First-principles data

When Ti2Ge3O10 (space group Cm) is calculated with r²SCAN, the computed VBM–CBM gap is 2.07 eV.